Task: estimate the DFT-r2SCAN result for CaCl2F8 in I422.
Answer: formation energy -1.59 eV/atom

Task: estimate the DFT-r2SCAN result for RuBa3P3 in P-1, No. 2.
Answer: formation energy -1.12 eV/atom

Task: estimate the r2SCAN+U result for FeMnCa2O5 in Pnma, No. 62.
Answer: formation energy -2.55 eV/atom

Q: What does r2SCAN+D4 give for GeBi2Po2Te2 in R-3m, No. 166?
A: The formation energy is -0.15 eV/atom.

Task: estimate the DFT-r2SCAN result for Mn2BeC in R-3m.
Answer: formation energy 0.04 eV/atom

Task: estimate the DFT-r2SCAN result for Gd2Sr2O5 in P-3m1, No. 164.
Answer: formation energy -3.37 eV/atom

Task: estimate the r2SCAN+rVV10 result for Ta2BiS7 in P21/m, No. 11.
Answer: formation energy -0.74 eV/atom

Q: What does r2SCAN+rVV10 give for TiMnRuAl in F-43m?
A: The formation energy is -0.57 eV/atom.

Q: What does r2SCAN+rVV10 give for Ge3Si4P2S3 in C222?
A: The formation energy is -0.28 eV/atom.

Task: estimate the r2SCAN+U result for Li2CoO2 in P-3m1.
Answer: formation energy -1.72 eV/atom

Q: What does DFT-r2SCAN give for InPtSi2 in P21/m, No. 11?
A: The formation energy is -0.35 eV/atom.

Q: What does r2SCAN+rVV10 give for MnS2 in P42/nmc, No. 137?
A: The formation energy is -0.37 eV/atom.
Experiment gives MnS2 (Pa-3) a formation enthalpy of -53.5 kcal/mol (298 K).